Calculated properties

With PBEsol+SOC, we obtain for Y2Mn2FeCoGe4 [C222] (remark: doubtful: the result may owe much to the strain of another method's geometry) a largest local magnetic moment (spin contribution) of 2.774 Bohr magnetons. With mTASK, we obtain for FeO2 [P4_2nm] (+0.8% uniaxial strain parallel to [100]) a largest local magnetic moment (spin contribution) of 3.413 Bohr magnetons. With hybrid DFT (HSE06), we obtain for Cd3Mn2SeTe4 [I-4m2] (remark: not the ground state) a largest local magnetic moment (spin contribution) of 4.534 Bohr magnetons. Calculations on NaLaVO4 [P4/nmm] with TM (remark: not the ground state) yield a largest local magnetic moment (spin contribution) of 0.923 Bohr magnetons.